Simulation summary

formula  case  theory  remark  result
SiH2 adsorbed on bare Rh(111)  coverage 1.01 per nm², intact  r²SCAN+rVV10  partly dissociated, with a bond stretched by over 18%; at best metastable, as a reacted form is lower in r2SCAN+rVV10  q_ads (Bader, net) 0.65 e; change in work function on adsorption (ΔΦ) -0.12 eV
atomic O adsorbed on Mo(110) precovered with 1.1 PhEt per nm²  1.75 nm² cell, PhEt: ethylbenzene  rev-vdW-DF2  -  total net Bader charge summed over the adsorbate atoms -1.10 e; ΔΦ_ads 0.00 eV; highest harmonic vibrational frequency of the adsorbate 483 cm^-1
Ni(CH2CHCH2)(CH2CHCH) adsorbed on the Ni(111) surface  -  rev-vdW-DF2  -  total net Bader charge summed over the adsorbate atoms -0.39 e; work-function difference between the surface with and without the adsorbate, one adsorbate per 0.85 nm² -1.18 eV; highest harmonic vibrational frequency of the adsorbate 3114 cm^-1
NH3 adsorbed on α-cristobalite SiO2(101) with 4.9 NH2 per nm²  coverage 0.61 per nm², intact  r²SCAN+rVV10  the surface is metastable, as it has a lower form  q_ads (Bader, net) 0.01 e; adsorption-induced vacuum level shift 0.09 eV
MoCp adsorbed on Si-terminated hexagonal MoSi2(10-11)  -  rev-vdW-DF2  -  total net Bader charge summed over the adsorbate atoms 0.30 e; work-function difference between the surface with and without the adsorbate, one adsorbate per 1.07 nm² -0.73 eV; highest harmonic vibrational frequency of the adsorbate 3157 cm^-1
SiH4 adsorbed on Ru(0001) already carrying 11.8 O adatoms per square nanometre  1.02 nm² cell  rev-vdW-DF2  it may split as it lands  total net Bader charge summed over the adsorbate atoms 0.02 e; ΔΦ_ads -0.10 eV; highest harmonic vibrational frequency of the adsorbate 2183 cm^-1
O3 on an initially clean (10-10) surface of GaN  coverage 1.01 per nm², intact  r²SCAN+rVV10  at best metastable, as a reacted form is lower in r2SCAN+rVV10  q_ads (Bader, net) -0.92 e; adsorption-induced vacuum level shift 0.79 eV
CH3N(C)CH2CH2NCH3 on the Al/Ni-terminated (110) surface of NiAl  -  rev-vdW-DF2  -  total net Bader charge summed over the adsorbate atoms -1.52 e; work-function difference between the surface with and without the adsorbate, one adsorbate per 0.94 nm² -1.32 eV; highest harmonic vibrational frequency of the adsorbate 3028 cm^-1
adsorbed atomic B on Al-terminated Al3Ti(110)  -  rev-vdW-DF2  the surface itself rearranges  total net Bader charge summed over the adsorbate atoms -2.23 e; work-function difference between the surface with and without the adsorbate, one adsorbate per 1.4 nm² -0.09 eV; highest harmonic vibrational frequency of the adsorbate 677 cm^-1
CH3CH2CH2 on the Hf/N-terminated (100) surface of HfN  -  rev-vdW-DF2  the program warned about an electronic state  total net Bader charge summed over the adsorbate atoms -0.65 e; work-function difference between the surface with and without the adsorbate, one adsorbate per 1.03 nm² 0.18 eV; highest harmonic vibrational frequency of the adsorbate 2993 cm^-1
HCO adsorbed on the Ir(211) surface  -  rev-vdW-DF2  -  total net Bader charge summed over the adsorbate atoms -0.31 e; work-function difference between the surface with and without the adsorbate, one adsorbate per 1.09 nm² -0.16 eV; highest harmonic vibrational frequency of the adsorbate 2894 cm^-1
Ta(NMe2)5 adsorbed on Si(111), with one H on each top Si atom  coverage 0.87 per nm², intact  r²SCAN+rVV10  -  q_ads (Bader, net) -0.01 e; adsorption-induced vacuum level shift -0.34 eV
WCl6 precursor or reactant on an unpassivated α-Al2O3(0001) surface  coverage 0.73 per nm², intact  r²SCAN+rVV10  at best metastable, as a reacted form is lower in r2SCAN+rVV10  q_ads (Bader, net) -0.13 e; adsorption-induced vacuum level shift -0.28 eV
Hf(NMe2)4 adsorbed on TiN(111), with a full layer of NH in the places of the next N  coverage 0.68 per nm², intact  r²SCAN+rVV10  an idealized termination  q_ads (Bader, net) 0.02 e; change in work function on adsorption (ΔΦ) 0.03 eV
Ir(cyclo[CCHCHCHCH])(CO)2 adsorbed on Al/Ir-terminated IrAl(110)  -  rev-vdW-DF2  -  total net Bader charge summed over the adsorbate atoms -1.29 e; work-function difference between the surface with and without the adsorbate, one adsorbate per 1.79 nm² -0.06 eV; highest harmonic vibrational frequency of the adsorbate 3134 cm^-1
CH3CCHCCH3 adsorbed on Co/Si-terminated CoSi(100)  -  rev-vdW-DF2  -  total net Bader charge summed over the adsorbate atoms -1.57 e; work-function difference between the surface with and without the adsorbate, one adsorbate per 1.17 nm² -0.41 eV; highest harmonic vibrational frequency of the adsorbate 2977 cm^-1
EtCp adsorbed on Co(0001)  -  rev-vdW-DF2  -  total net Bader charge summed over the adsorbate atoms -0.48 e; work-function difference between the surface with and without the adsorbate, one adsorbate per 0.85 nm² -1.15 eV; highest harmonic vibrational frequency of the adsorbate 3078 cm^-1
CH2C on the Ni/Si-terminated (111) surface of NiSi  -  rev-vdW-DF2  -  total net Bader charge summed over the adsorbate atoms -2.04 e; work-function difference between the surface with and without the adsorbate, one adsorbate per 1.16 nm² -0.19 eV; highest harmonic vibrational frequency of the adsorbate 3005 cm^-1
Sc(MeCp)2 adsorbed on Sc/Si-terminated ScSi(010) (axes c < a < b)  -  rev-vdW-DF2  -  total net Bader charge summed over the adsorbate atoms -0.53 e; work-function difference between the surface with and without the adsorbate, one adsorbate per 1.6 nm² -0.19 eV; highest harmonic vibrational frequency of the adsorbate 3141 cm^-1
surface-bound CHCHCHCHCCHCHCH on aluminum-terminated θ-CuAl2(001)  -  rev-vdW-DF2  -  total net Bader charge summed over the adsorbate atoms -3.65 e; work-function difference between the surface with and without the adsorbate, one adsorbate per 1.46 nm² -0.08 eV; highest harmonic vibrational frequency of the adsorbate 3016 cm^-1
Ru(EtCp)2 adsorbed on bare rutile SnO2(110)  coverage 0.78 per nm², intact  r²SCAN+rVV10  -  q_ads (Bader, net) 0.27 e; adsorption-induced vacuum level shift -1.57 eV
(benzene)(1,3-cyclohexadiene)ruthenium adsorbed on bare β-Mo2N(001)  coverage 0.69 per nm², intact  r²SCAN+rVV10  partly dissociated, with a bond stretched by over 18%; the surface is metastable, as it has a lower form  q_ads (Bader, net) -1.36 e; change in work function on adsorption (ΔΦ) -0.31 eV
HNMe2 adsorbed on diamond(100)-(2×1), with one H on each dimer atom  coverage 0.99 per nm², intact  r²SCAN+rVV10  -  q_ads (Bader, net) -0.01 e; adsorption-induced vacuum level shift 0.26 eV
atomic N adsorbed on bare monoclinic HfO2(-111)  coverage 0.76 per nm²  r²SCAN+rVV10  a bond of the surface opens  q_ads (Bader, net) -0.56 e; adsorption-induced vacuum level shift 0.21 eV; modulus of the adsorbate's Hirshfeld-projected spin magnetic moment 0.51 μ_B
Ti(CH2)(CH3)Cp2 adsorbed on Si-terminated C49-TiSi2(021) (axes a < c < b)  -  rev-vdW-DF2  -  total net Bader charge summed over the adsorbate atoms -0.66 e; work-function difference between the surface with and without the adsorbate, one adsorbate per 1.9 nm² -0.84 eV; highest harmonic vibrational frequency of the adsorbate 3162 cm^-1
SiHI2 adsorbed on Si-terminated PtSi(011) (axes b < a < c) precovered with 3.8 CH2CHCH2 per nm²  1.58 nm² cell  rev-vdW-DF2  -  total net Bader charge summed over the adsorbate atoms -0.16 e; ΔΦ_ads 0.34 eV; highest harmonic vibrational frequency of the adsorbate 2141 cm^-1
AlMe2Cl adsorbed on bare Ge(111), with adatoms and rest atoms (2×2)  coverage 0.60 per nm², intact  r²SCAN+rVV10  -  q_ads (Bader, net) -0.04 e; adsorption-induced vacuum level shift 0.44 eV
H2O adsorbed on hydroxylated monoclinic ZrO2(-111), with 2.3 terminal OH, 2.3 bridging OH and 2.3 H2O per nm²  coverage 0.75 per nm², intact  r²SCAN+rVV10  -  q_ads (Bader, net) 0.01 e; adsorption-induced vacuum level shift -0.15 eV
atomic H adsorbed on bare β-Si3N4(10-10)  coverage 0.76 per nm²  r²SCAN+rVV10  -  q_ads (Bader, net) -0.70 e; adsorption-induced vacuum level shift -0.32 eV; modulus of the adsorbate's Hirshfeld-projected spin magnetic moment 0.00 μ_B
SiH3 adsorbed on Si-terminated IrSi(011) (axes b < a < c) precovered with 3.2 (Cp) per nm²  1.57 nm² cell  rev-vdW-DF2  -  total net Bader charge summed over the adsorbate atoms 0.55 e; ΔΦ_ads -0.04 eV; highest harmonic vibrational frequency of the adsorbate 2114 cm^-1
CHC on Si-terminated NbSi2(10-12)  -  rev-vdW-DF2  -  total net Bader charge summed over the adsorbate atoms -2.32 e; work-function difference between the surface with and without the adsorbate, one adsorbate per 1.53 nm² -0.09 eV; highest harmonic vibrational frequency of the adsorbate 2996 cm^-1
H2O adsorbate on the clean (111) surface of gold  coverage 0.86 per nm², intact  r²SCAN+rVV10  the real surface's reconstruction is left out  q_ads (Bader, net) 0.04 e; change in work function on adsorption (ΔΦ) -0.24 eV